DFT results

compound, space group, system, theory, theoretical band gap [eV]
IrIn6, "P4/mmm, #123", -2% biaxial strain in the (001) plane, HSE06 hybrid DFT, 0.00